Calculated properties

## Ru2MnGa (space group P4/mmm)
r2SCAN results
interband ε2 at 3 eV: 21
interband ε2 at 5 eV: 8.2

## Ca3Cu3Al8 (space group C2/m)
r2SCAN results
interband ε2 at 0.5 eV: 55
interband ε2 at 0.75 eV: 48
interband ε2 at 1 eV: 42
interband ε2 at 1.25 eV: 34
interband ε2 at 1.5 eV: 34
interband ε2 at 2 eV: 25

## Ca2PtZn3 (space group P6_3/mmc)
r2SCAN results
interband ε2 at 3 eV: 8.3
interband ε2 at 5 eV: 5.4

## KMg3In2 (space group Immm)
r2SCAN results
interband ε2 at 0.5 eV: 38
interband ε2 at 0.75 eV: 30
interband ε2 at 1 eV: 20
interband ε2 at 1.25 eV: 14
interband ε2 at 1.5 eV: 14
interband ε2 at 2 eV: 27

## SrPd6Bi4 (space group P-6m2)
r2SCAN results
interband ε2 at 0.5 eV: 110
interband ε2 at 0.75 eV: 51
interband ε2 at 1 eV: 28
interband ε2 at 1.25 eV: 27
interband ε2 at 1.5 eV: 21
interband ε2 at 2 eV: 11

## Pd2AuBi2 (space group C2/m)
r2SCAN results
interband ε2 at 0.5 eV: 88
interband ε2 at 0.75 eV: 55
interband ε2 at 1 eV: 44
interband ε2 at 1.25 eV: 34
interband ε2 at 1.5 eV: 30
interband ε2 at 2 eV: 24

## ZrTi3As2P2 (space group P3m1)
r2SCAN results
interband ε2 at 0.5 eV: 46
interband ε2 at 0.75 eV: 40
interband ε2 at 1 eV: 34
interband ε2 at 1.25 eV: 28
interband ε2 at 1.5 eV: 24
interband ε2 at 2 eV: 20

## LaZn4Ga2 (space group Cmmm)
r2SCAN results
interband ε2 at 3 eV: 20
interband ε2 at 5 eV: 5.6